{"compound": "amorphous phase of InGaZnO4 (270 K/ps quench)", "system": "Zn atom (bonded to 4 O; to 3 O without the defect; 2.52 Å from the defect) at interstitial H (charge +1; as a hydroxyl; nearest metals Zn at 2.3 Å, Zn at 2.5 Å, Ga at 2.7 Å, Ga at 3.0 Å and In at 3.0 Å)", "method": "r2SCAN", "remark": "not checked against measurements; a learned potential made the glass; without the cell's charged background, about 0.2 eV higher per unit of positive charge; with the core hole its sign may differ", "initial-state Zn 1s binding energy relative to the average for zinc in the defect-free film [eV]": 0.28, "Zn 1s BE shift (initial state only, same atom, defective minus pristine) [eV]": 0.08}
{"compound": "amorphous In-Zn oxide (In:Zn = 1:2)", "system": "Zn atom (bonded to 4 O; 3.43 Å from the defect) at interstitial H (charge +1; as a hydroxyl; nearest metals Zn at 2.2 Å, In at 2.5 Å, In at 2.7 Å, Zn at 2.8 Å and Zn at 2.9 Å)", "method": "r2SCAN", "remark": "not checked against measurements; a learned potential made the glass; without the cell's charged background, about 0.2 eV higher per unit of positive charge; with the core hole its sign may differ", "initial-state Zn 1s binding energy relative to the average for zinc in the defect-free film [eV]": 0.02, "Zn 1s BE shift (initial state only, same atom, defective minus pristine) [eV]": -0.02}
{"compound": "amorphous oxide with a metal composition of In:Ga:Zn = 2:1:3", "system": "Zn atom (bonded to 4 O; 2.57 Å from the defect) at interstitial H (charge +1; as a hydroxyl; nearest metals Zn at 2.5 Å, Zn at 2.5 Å, Zn at 2.6 Å, In at 2.7 Å and In at 3.2 Å)", "method": "r2SCAN", "remark": "not checked against measurements; a learned potential made the glass; includes a lasting rearrangement of the glass; without the cell's charged background, about 0.2 eV higher per unit of positive charge; with the core hole its sign may differ", "initial-state Zn 1s binding energy relative to the average for zinc in the defect-free film [eV]": 0.66, "Zn 1s BE shift (initial state only, same atom, defective minus pristine) [eV]": 0.44}
{"compound": "amorphous oxide of In and Zn in the atomic ratio 1:3", "system": "Zn atom (bonded to 3 O; to 4 O without the defect; 1.89 Å from the defect) at an O vacancy holding one H (charge -1; as H on metal; the missing O was bonded to 1 In and 3 Zn; nearest metals In at 1.5 Å, Zn at 1.8 Å, Zn at 1.9 Å, Zn at 2.2 Å and In at 3.3 Å)", "method": "r2SCAN", "remark": "not checked against measurements; a learned potential made the glass; it may ionize in a larger cell; metals trap two of the electrons, and in HSE06 such forms are almost never as stable as charge +1; without the cell's charged background, about 0.2 eV higher per unit of positive charge; with the core hole its sign may differ", "initial-state Zn 1s binding energy relative to the average for zinc in the defect-free film [eV]": 0.76, "Zn 1s BE shift (initial state only, same atom, defective minus pristine) [eV]": 0.82}
{"compound": "amorphous oxide with a metal composition of In:Ga:Zn = 1:4:1", "system": "Zn atom (bonded to 5 O; to 4 O without the defect; 3.08 Å from the defect) at an O vacancy with one H 2.6 Å away (charge -1; as H on metal; the missing O was bonded to 1 In and 2 Ga; the metals nearest to the vacant site are Ga at 1.4 Å, In at 1.9 Å, Ga at 2.1 Å, Zn at 3.1 Å and Ga at 3.4 Å)", "method": "r2SCAN", "remark": "not checked against measurements; a learned potential made the glass; metals trap two of the electrons, and in HSE06 such forms are almost never as stable as charge +1; without the cell's charged background, about 0.2 eV higher per unit of positive charge; with the core hole its sign may differ", "initial-state Zn 1s binding energy relative to the average for zinc in the defect-free film [eV]": -0.11, "Zn 1s BE shift (initial state only, same atom, defective minus pristine) [eV]": -0.20}
{"compound": "amorphous oxide of Ga and Zn in the atomic ratio 1:1", "system": "Zn atom (bonded to 4 O; to 5 O without the defect; 1.83 Å from the defect) at an O vacancy (charge 0; the missing O was bonded to 1 Ga and 3 Zn; nearest metals Zn at 1.4 Å, Zn at 1.8 Å, Zn at 2.1 Å, Ga at 2.2 Å and Ga at 3.5 Å)", "method": "r2SCAN", "remark": "not checked against measurements; a learned potential made the glass; with the core hole its sign may differ", "initial-state Zn 1s binding energy relative to the average for zinc in the defect-free film [eV]": 0.35, "Zn 1s BE shift (initial state only, same atom, defective minus pristine) [eV]": 0.65}
{"compound": "amorphous oxide of In and Zn in the atomic ratio 1:5", "system": "Zn atom (bonded to 4 O; 2.69 Å from the defect) at an O vacancy (charge 0; the missing O was bonded to 1 In and 3 Zn; nearest metals In at 2.1 Å, Zn at 2.2 Å, Zn at 2.5 Å, Zn at 2.7 Å and Zn at 3.1 Å)", "method": "r2SCAN", "remark": "not checked against measurements; a learned potential made the glass; it may ionize in a larger cell; with the core hole its sign may differ", "initial-state Zn 1s binding energy relative to the average for zinc in the defect-free film [eV]": 0.65, "Zn 1s BE shift (initial state only, same atom, defective minus pristine) [eV]": 0.56}
{"compound": "amorphous oxide of Ga and Zn in the atomic ratio 1:5", "system": "Zn atom (bonded to 4 O; to 5 O without the defect; 2.79 Å from the defect) at interstitial H (charge +1; as a hydroxyl; nearest metals Zn at 2.4 Å, Zn at 2.4 Å, Zn at 2.5 Å, Zn at 2.6 Å and Zn at 2.8 Å)", "method": "r2SCAN", "remark": "not checked against measurements; a learned potential made the glass; includes a lasting rearrangement of the glass; without the cell's charged background, about 0.2 eV higher per unit of positive charge; with the core hole its sign may differ", "initial-state Zn 1s binding energy relative to the average for zinc in the defect-free film [eV]": -0.16, "Zn 1s BE shift (initial state only, same atom, defective minus pristine) [eV]": -0.04}